compound, system, functional, remark, result
"(2×1) Si(100) with Cl on every dimer atom, one each", "etch step Cl2(g) → Cl (held as an anion, near the surface but with no covalent bond to it) + Cl (on a further Si and a further Si), with the surface's Si-Si parted (the first reaction of Cl2 near the Ge-Si back bond of (*Si)2(*SiCl)GeCl; Ge in place of the reacting Si atom), A = 1.18 nm² per surface cell", transition-state theory on r2SCAN+rVV10, this method missed its lab check on barriers; another bond may react more easily, "log10 of the pseudo-first-order rate constant in s⁻¹ per free site, from the gas at 1 Torr and 25 °C -8.8; log10 of the pseudo-first-order rate constant in s⁻¹ per free site, from the gas at 1 Torr and 250 °C -4.1; log10 of the pseudo-first-order rate constant in s⁻¹ per free site, from the gas at 1 Torr and 600 °C -1.5; log10 of the rate constant (s⁻¹) from the adsorbed state at 25 °C -2.1; log10 of the rate constant (s⁻¹) from the adsorbed state at 250 °C 3.7"
otherwise H-covered Si(001)-2×1, "reaction GeH4(g) → GeH3* + H* (dissociative adsorption; GeH3 goes to the Ge atom and H to the Si atom) at the two atoms of one dimer (bare Si and bare Ge), 2.36 nm² cell", transition-state theory on ωB97M-V//r2SCAN+rVV10, r2SCAN+rVV10 missed its lab check on barriers, "lg(r/s⁻¹) per free surface site, gas → TS, 1 Torr, 400 °C 1.9; lg(r/s⁻¹) per free surface site, gas → TS, 1 Torr, 600 °C 2.2; lg(r/s⁻¹) per free surface site, gas → TS, 1 Torr, 800 °C 2.4; lg(r/s⁻¹) per free surface site, gas → TS, 1 Torr, 1000 °C 2.6; log10 of the rate constant in s⁻¹ from the adsorbed state at 400 °C 8.6; log10 of the rate constant in s⁻¹ from the adsorbed state at 600 °C 9.4"
amorphous SiO2 with 4.1 F per nm², "ligand transfer F* + AlCl(CH3)2 → CH3* + AlFCl(CH3), which hands CH3 to a top Si atom (originally bonded to 3 O and 1 F), 1.45 nm² cell", transition-state theory on rev-vdW-DF2//r2SCAN+rVV10, r2SCAN+rVV10 missed its lab check on barriers; a higher saddle may lie on the way; one patch of a glass that a learned potential made, "log10 of the pseudo-first-order rate constant in s⁻¹ per free site, from the gas at 1 Torr and 150 °C -8.6; log10 of the pseudo-first-order rate constant in s⁻¹ per free site, from the gas at 1 Torr and 250 °C -7.1; log10 of the pseudo-first-order rate constant in s⁻¹ per free site, from the gas at 1 Torr and 350 °C -6.1; log10 of the rate constant (s⁻¹) from the adsorbed state at 150 °C -3.6; log10 of the rate constant (s⁻¹) from the adsorbed state at 250 °C -0.8; log10 of the rate constant (s⁻¹) from the adsorbed state at 350 °C 1.1"
"β-Si3N4(0001) (F: 6.0 nm⁻², NH: 6.0 nm⁻²)", "etch step (*N)2(*NH)SiF + H2O(g) → (*N)2SiF(OH)···*NH2 (H2O adding across the Si-N back bond (to *NH)), 1.50 nm² slab model", transition-state theory on RPBE//r2SCAN+rVV10, r2SCAN+rVV10 missed its lab check on barriers, common logarithm of the rate in s⁻¹ per empty site for crossing the barrier from the gas at 1 Torr and 25 °C -29.9; common logarithm of the rate in s⁻¹ per empty site for crossing the barrier from the gas at 1 Torr and 250 °C -16.3; common logarithm of the rate in s⁻¹ per empty site for crossing the barrier from the gas at 1 Torr and 600 °C -9.0
F-passivated Ge(111), "reaction H2(g) + F* → H* + HF(g) (exchange with a surface group; the two bonds swap partners) at a surface Ge atom, lateral cell area of 1.25 nm²", transition-state theory on HSE06-D3(BJ)//r2SCAN+rVV10 with a ωB97M-V cluster correction, not checked against measurements, "lg(r/s⁻¹) per free surface site, gas → TS, 1 Torr, 300 °C -11.2; lg(r/s⁻¹) per free surface site, gas → TS, 1 Torr, 400 °C -8.9; lg(r/s⁻¹) per free surface site, gas → TS, 1 Torr, 500 °C -7.2"